{"compound": "ferroelectric NbLiO3", "space_group": "#161", "method": "r2SCAN, quasi-harmonic to first order", "thermal expansion coefficient along the c axis at 300 K calculated with r2SCAN [ppm/°C]": 6.0, "expt.": "linear thermal expansion coefficient 2 10⁻⁶/K (single crystal, along c, 297 to 873 K, approximate mean value)"}